Simulation summary

beta-manganese monoboride; r²SCAN; density: 6.55 g/cm³; energy above competing phases: -80 meV/atom; cohesive energy: 5.16 eV/atom; states at Fermi level: 0.20 per eV per atom; vs measured: density 6.2 g/cm³ (288 K)